second intermediate in the aqueous cleavage of the Si-O bond of SiF3-OSi(OH)3 (a cluster model of SiO2) by water (helped by HF), 3 further explicit waters, etchant at 1 mol/L, associative path; at this point: adduct by B3LYP-D4/C-PCM -> interatomic distance r(Si-O) for the bond to the departing group 1.663 Å
Si(OH)<sub>3</sub>-OSiF<sub>3</sub> cluster model of SiO<sub>2</sub> at the second transition state of Si–O cleavage by F⁻(aq), 3 further explicit waters, etchant at 1 mol/L, associative path; at this point: Si-O breaks by B3LYP-D4/C-PCM -> interatomic distance r(Si-O) for the bond to the departing group 2.294 Å, absolute value of the imaginary frequency 151 cm^-1
Si(OCH<sub>3</sub>)<sub>4</sub> + BH<sub>3</sub> → SiH(OCH<sub>3</sub>)<sub>3</sub> + BH<sub>2</sub>OCH<sub>3</sub> ligand-exchange transition state in the gas phase, singlet path by ωB97X-D3(BJ) -> d(Si–O) of the breaking bond 2.29 Å, Si–O Mayer BO (bond being broken) 0.26, d(B–H) of the breaking bond 1.44 Å, B–H Mayer BO (bond being broken) 0.38, d(Si–H) of the forming bond 1.56 Å, Mayer bond order of the forming Si-H bond 0.58
second transition state in the aqueous cleavage of the Si-O bond of Si(CH2SiH3)(OH)2-OSiH3 (a cluster model of a low-k film or a silane's monolayer) by water, 3 further explicit waters, in pure water, associative path; at this point: Si-O breaks and H transfer by B3LYP-D4/C-PCM -> interatomic distance r(Si-O) for the bond to the departing group 1.896 Å, absolute value of the imaginary frequency 224 cm^-1
intermediate in the aqueous cleavage of the Si-O bond of Si(CH3)2(CH2OC(O)(C(CH3)(=CH2)))-OCH2CH3 by OH⁻, 3 further explicit waters, etchant at 1 mol/L, associative path; at this point: adduct by B3LYP-D4/C-PCM -> interatomic distance r(Si-O) for the bond to the departing group 1.831 Å
intermediate in the aqueous cleavage of the Si-O bond of Si(OH)3-OB(OH)2 (a cluster model of borosilicate glass) by F⁻, 3 further explicit waters, etchant at 1 mol/L, associative path; at this point: adduct by B3LYP-D4/C-PCM -> interatomic distance r(Si-O) for the bond to the departing group 1.726 Å, Si–F bond distance (new bond) 1.757 Å, new bond–leaving group bond angle 178 °
the transition state in the aqueous cleavage of the Si-O bond of Si(CH3)2(OH)-OSi(OH)3 (a cluster model of a low-k organosilicate) by HF with H3O⁺, 3 further explicit waters, etchant at 1 mol/L, its parts already together, direct path with no adduct; at this point: Si-F forms, Si-O breaks and 3 H transfers by B3LYP-D4/C-PCM -> interatomic distance r(Si-O) for the bond to the departing group 1.904 Å, absolute value of the imaginary frequency 415 cm^-1, incipient Si–F bond length 1.862 Å, attack angle relative to the bond to the leaving group 172 °
the second transition state in the aqueous cleavage of the Si-O bond of Si(CH3)3-OSiH3 (a cluster model of a low-k organosilicate) by HO2⁻ (keeping its O-O bond), 3 further explicit waters, etchant at 1 mol/L, associative path; at this point: Si-O breaks by B3LYP-D4/C-PCM -> interatomic distance r(Si-O) for the bond to the departing group 2.272 Å, absolute value of the imaginary frequency 89 cm^-1
the second transition state in the aqueous cleavage of the Si-O bond of Si(OH)3-OH by HF2⁻, no further explicit waters, etchant at 1 mol/L, associative path; at this point: Si-O breaks and H transfer by B3LYP-D4/C-PCM -> interatomic distance r(Si-O) for the bond to the departing group 1.953 Å, absolute value of the imaginary frequency 125 cm^-1
TS1 structure on the aqueous-phase pathway for Si–O scission of Si(OH)<sub>3</sub>-OSi(OH)F<sub>2</sub> (a molecular model of SiO<sub>2</sub>) by the OH⁻ anion, 3 further explicit waters, etchant at 1 mol/L, associative path; at this point: Si-O forms and 2 H transfers by B3LYP-D4/C-PCM -> interatomic distance r(Si-O) for the bond to the departing group 1.678 Å, absolute value of the imaginary frequency 377 cm^-1, incipient Si–O bond length 1.835 Å, attack angle relative to the bond to the leaving group 93 °
the second intermediate in the aqueous cleavage of the Si-O bond of Si(OH)2F-OSiH3 (a cluster model of SiO2) by two HF, 3 further explicit waters, etchant at 1 mol/L, its parts already together, associative path; at this point: adduct by B3LYP-D4/C-PCM -> interatomic distance r(Si-O) for the bond to the departing group 1.655 Å
second transition state in the aqueous cleavage of the Si-O bond of Si(SiH3)3-OH (a cluster model of silicon) by HF, 3 further explicit waters, etchant at 1 mol/L, associative path; at this point: Si-O breaks and 2 H transfers by B3LYP-D4/C-PCM -> interatomic distance r(Si-O) for the bond to the departing group 1.903 Å, absolute value of the imaginary frequency 342 cm^-1
transition state in the aqueous cleavage of the Si-O bond of Si(SiH3)3-OH (a cluster model of silicon) by HF with H3O⁺, 3 further explicit waters, etchant at 1 mol/L, its parts already together, direct path with no adduct; at this point: Si-F forms, Si-O breaks and 3 H transfers by B3LYP-D4/C-PCM -> interatomic distance r(Si-O) for the bond to the departing group 1.821 Å, absolute value of the imaginary frequency 147 cm^-1, incipient Si–F bond length 2.423 Å, attack angle relative to the bond to the leaving group 177 °
second intermediate in the aqueous cleavage of the Si-O bond of Si(OH)3-OTi(OH)3 (a cluster model of a silicate of Ti) by H3PO4, 3 further explicit waters, etchant at 1 mol/L, associative path; at this point: adduct by B3LYP-D4/C-PCM -> interatomic distance r(Si-O) for the bond to the departing group 1.867 Å
second transition state in the aqueous cleavage of the Si-O bond of SiF-O at a corner of the cage Si4O6, whose other corners bear H (a cluster model of SiO2) by HF, 3 further explicit waters, etchant at 1 mol/L, associative path; at this point: Si-O breaks and H transfer by B3LYP-D4/C-PCM -> interatomic distance r(Si-O) for the bond to the departing group 2.017 Å, absolute value of the imaginary frequency 497 cm^-1
SiF<sub>3</sub>-OSiH<sub>3</sub> (solvent: water), before any attack on the bond shown by the dash by B3LYP-D4/C-PCM -> interatomic distance r(Si-O) for the bond to the departing group 1.569 Å
second transition state in the aqueous cleavage of the Si-O bond of SiF3-OAs(OH)2 (a cluster model of arsenic-doped oxide) by H3PO4, 3 further explicit waters, etchant at 1 mol/L, associative path; at this point: Si-O forms by B3LYP-D4/C-PCM -> interatomic distance r(Si-O) for the bond to the departing group 1.681 Å, absolute value of the imaginary frequency 63 cm^-1, incipient Si–O bond length 2.693 Å, attack angle relative to the bond to the leaving group 75 °
aqueous Si(OH)-O at a corner of the cage Si4O6, whose other corners bear H, before any attack on the bond shown by the dash by B3LYP-D4/C-PCM -> interatomic distance r(Si-O) for the bond to the departing group 1.654 Å
pre-reaction complex of the gas-phase reaction CH<sub>3</sub>CH<sub>2</sub>OH + SiF(OSiH<sub>3</sub>)<sub>3</sub> → HF + Si(OSiH<sub>3</sub>)<sub>3</sub>(OCH<sub>2</sub>CH<sub>3</sub>), singlet; second reactant: a molecular model of a fluoride; surface modeled: silica by ωB97X-D3(BJ) -> Si-O bond distance (bond that forms during the reaction) 3.02 Å, Si–O Mayer BO (bond made in the reaction) 0.02
second intermediate in the aqueous cleavage of the Si-O bond of Si(OSiH3)(OH)2-OSiH3 (a cluster model of SiO2) by water (helped by H2PO4⁻), 3 further explicit waters, etchant at 1 mol/L, associative path; at this point: adduct by B3LYP-D4/C-PCM -> interatomic distance r(Si-O) for the bond to the departing group 1.777 Å
the second transition state in the aqueous cleavage of the Si-O bond of SiH3-OSiH3 (a cluster model of hydrogen silsesquioxane) by HF2⁻, 3 further explicit waters, etchant at 1 mol/L, associative path; at this point: Si-O breaks and 2 H transfers by B3LYP-D4/C-PCM -> interatomic distance r(Si-O) for the bond to the departing group 2.096 Å, absolute value of the imaginary frequency 687 cm^-1
third transition state in the aqueous cleavage of the Si-O bond of Si(OH)3-OSi(OH)F2 (a cluster model of SiO2) by water (helped by H3PO4), 3 further explicit waters, etchant at 1 mol/L, associative path; at this point: Si-O breaks and H transfer by B3LYP-D4/C-PCM -> interatomic distance r(Si-O) for the bond to the departing group 1.984 Å, absolute value of the imaginary frequency 625 cm^-1
second intermediate in the aqueous cleavage of the Si-O bond of SiF3-OGe(OH)3 (a cluster model of SiGe's oxide) by HF2⁻, 3 further explicit waters, etchant at 1 mol/L, associative path; at this point: adduct by B3LYP-D4/C-PCM -> interatomic distance r(Si-O) for the bond to the departing group 1.878 Å
Si(OH)<sub>3</sub>-OSi(OH)<sub>3</sub> cluster model of SiO<sub>2</sub> at the second transition state of silicon–oxygen bond scission by OH⁻ in aqueous medium, 1 further explicit water, etchant at 1 mol/L, associative path; at this point: Si-O breaks by B3LYP-D4/C-PCM -> interatomic distance r(Si-O) for the bond to the departing group 2.216 Å, absolute value of the imaginary frequency 159 cm^-1
second transition state in the aqueous cleavage of the Si-O bond of Si(OH)F2-OSiH3 (a cluster model of SiO2) by OH⁻ with N(CH3)4⁺, 3 further explicit waters, etchant at 1 mol/L, its parts already together, associative path; at this point: Si-O breaks by B3LYP-D4/C-PCM -> interatomic distance r(Si-O) for the bond to the departing group 2.552 Å, absolute value of the imaginary frequency 110 cm^-1
transition state of the gas-phase reaction Si(OCH3)3(CH2CH2CH3) + SiH3NHSiH3 → Si(OCH3)2(N(SiH3)2)(CH2CH2CH3) + CH3OH, singlet path; second reactant: a molecular model of an imide bridge; surface modeled: silicon nitride by ωB97X-D3(BJ) -> d(Si–O) of the breaking bond 1.82 Å, Si–O Mayer BO (bond being broken) 0.75, d(H–N) of the breaking bond 1.45 Å, H–N Mayer BO (bond being broken) 0.28, d(Si–N) of the forming bond 1.99 Å, Mayer bond order of the forming Si-N bond 0.71
intermediate in the aqueous cleavage of the Si-O bond of Si(OH)3-OSiH3 (a cluster model of SiO2) by acid hydrolysis with H3O⁺, no further explicit waters, etchant at 1 mol/L, associative path; at this point: adduct by B3LYP-D4/C-PCM -> interatomic distance r(Si-O) for the bond to the departing group 1.912 Å
gas-phase proton-transfer reaction SiHCl<sub>3</sub> + CH<sub>3</sub>CH(CH<sub>3</sub>)OH → SiCl<sub>3</sub>OCH(CH<sub>3</sub>)<sub>2</sub> + H<sub>2</sub> by ωB97X-D3(BJ) -> Si-O bond length in the first product (bond formed by the reaction) 1.61 Å, MBO of the newly formed Si–O bond in product 1 1.30, Hirshfeld partial charge on the Si atom of the first product 0.40 e, second-product H–H separation for the newly formed bond 0.76 Å, Mayer bond index for the second product's new H-H bond 1.00
first TS in the aqueous-phase, HF-promoted hydrolysis of the Si-O bond of SiO<sub>2</sub> modeled as the cluster Si(OH)<sub>2</sub>F-OSiH<sub>3</sub>, 3 further explicit waters, etchant at 1 mol/L, associative path; at this point: Si-O forms and H transfer by B3LYP-D4/C-PCM -> interatomic distance r(Si-O) for the bond to the departing group 1.651 Å, absolute value of the imaginary frequency 546 cm^-1, incipient Si–O bond length 1.948 Å, attack angle relative to the bond to the leaving group 84 °
intermediate in the aqueous cleavage of the Si-O bond of SiF3-OSi(OH)3 (a cluster model of SiO2) by water (helped by F⁻), 3 further explicit waters, etchant at 1 mol/L, associative path; at this point: adduct by B3LYP-D4/C-PCM -> interatomic distance r(Si-O) for the bond to the departing group 1.658 Å
second transition state in the aqueous cleavage of the Si-O bond of C8H24O4Si4 (SMILES C[Si]1(C)O[Si](C)(C)O[Si:1](C)(C)[O:2][Si](C)(C)O1, between its mapped atoms) by OH⁻, 3 further explicit waters, etchant at 1 mol/L, associative path; at this point: Si-O breaks by B3LYP-D4/C-PCM -> interatomic distance r(Si-O) for the bond to the departing group 2.311 Å, absolute value of the imaginary frequency 113 cm^-1
reaction intermediate for Si–O bond cleavage by F⁻ in Si(OSiH<sub>3</sub>)(OH)F-OSiH<sub>3</sub> (SiO<sub>2</sub> cluster model) in aqueous solution, 3 further explicit waters, etchant at 1 mol/L, associative path; at this point: adduct by B3LYP-D4/C-PCM -> interatomic distance r(Si-O) for the bond to the departing group 1.679 Å